First-principles data

Formula & Symmetry & Method & Mean distance from Lu to its 10 nearest neighbours [Å] \\
\hline
Lu$_4$Co$_2$Sn$_5$ & C2/m & DFT-r2SCAN & 3.168 \\